formula & space group & case & method & remark & result \\
\hline
Sb$_2$AsS$_2$ & #12 & Ir$_{Sb}$ (5-fold site), site fraction 1/12 & GW (G₀W₀@r²SCAN) & - & theoretical widest gap near the Fermi level 0.740 eV; theoretical gap between filled and empty levels 0.740 eV \\
TaNb3Mo4 & Pmmm & neutral Mo vacancy (next to 4 Nb and 4 Ta), 32-atom cell, from the pure elements & r²SCAN+SOC & doubtful: it includes the strain energy of another functional's geometry & formation energy 3.38 eV \\
(10$\bar{1}$0)-oriented La$_2$PdAl$_6$ surface & #164 & 15.7-Å-thick slab & r²SCAN & - & work function 3.05 eV \\
(11$\bar{2}$0)-oriented NiAgF$_2$ surface & #166 & 4.4-Å-thick slab & GGA-PBEsol & - & magnetic moment 0.44 μB/atom \\
HgTe & #154 & Co$_{Hg}$, 8.33% Co doping & PBEsol+DMFT & - & largest lasting moment of a d shell in the paramagnet 2.744 μB; largest instantaneous moment of a d shell 2.817 μB \\
WTi$_2$VC$_4$ & #160 & - & r²SCAN & - & lattice constant a 3.033 Å; lattice constant c 29.75 Å; density 7.959 g/cm³; mean distance to the nearest neighbour 2.136 Å; shortest distance between two atoms 2.105 Å \\
(001)-oriented RhAg$_2$F$_8$ surface & #12 & 8.7-Å-thick slab & LDA & - & magnetic moment 0.13 μB/atom \\
Ti2VMoC4 & R3m & - & r²SCAN+SOC & - & density of states within about 0.2 eV of the Fermi level 0.439 states/eV per atom \\
L12 PtCu$_3$ & - & Rh$_{Pt}$, site fraction 1/8 & GGA-PBEsol & - & density of states within about 0.4 eV of the Fermi level 0.572 states/eV per atom \\
(100)-oriented ordered Sb$_2$Se$_{0.5}$Te$_{2.5}$ surface & #44 & 4.3-Å-thick slab & GGA-PBEsol & - & work function 4.19 eV \\
TaRuCo & #194 & - & GGA-PBEsol & - & bulk modulus 283 GPa \\
Sc$_4$HfAl$_2$ & #166 & - & r²SCAN+SOC & - & density of states within about 0.2 eV of the Fermi level 0.957 states/eV per atom \\
(110)-oriented Cs$_2$RbFeF$_6$ surface & #225 & 13.0-Å-thick slab & r²SCAN & - & magnetic moment 0.50 μB/atom \\
SnAu$_2$F$_8$ & #2 & atomically thin sheet, layer count 2 & HISS & - & ionization potential 10.83 eV \\
D019 Ti$_3$In & #194 & - & HSE & - & density of states within about 0.4 eV of the Fermi level 0.685 states/eV per atom \\
Cr$_2$Ta$_2$C$_3$ & #12 & - & LDA & - & density of states within about 0.2 eV of the Fermi level 0.484 states/eV per atom \\